Computed values

We ran SevenNet-l3i5 (machine-learned potential) on AuLuSSe (#160) and found that its bulk modulus is 27 GPa.
When CoCuAl (#216) ((111) plane strained biaxially by +0.5%) is calculated with PW91, the density of states N(E) averaged over approximately EF ± 0.2 eV is 1.099 states/eV per atom, the mean Fermi speed is 2.486 10⁵ m/s, the spin polarization near the Fermi level is -50.11 % and the maximum local spin moment is 0.889 μB.
We ran rev-vdW-DF2 on GeBi2Sb2Te7 (#164) (remark: doubtful: the gap is so narrow that the bands may be inverted) and found that its average electron effective mass is 0.10 m₀.
We ran MACE-MPA-0 (machine-learned potential) on La2Ru6InSi3 (Pmm2) (+3% uniaxial strain along [001], other dimensions held) (remark: doubtful: it relaxed to a cell whose proportions differ from the given one's by over 8%) and found that its strain energy per atom is 7.154 meV per atom and its σ (uniaxial, tension positive) is 4.047 GPa.